Computed values

FeDy2C4 in #72 / r²SCAN / rigidity modulus: 70.5 GPa / Young's modulus of elasticity: 184 GPa / Poisson's ratio: 0.30 / crystal density: 7.95 g/cm³ / bulk modulus (K): 153 GPa / universal anisotropy index (5G_V/GR + KV/KR − 6): 1.1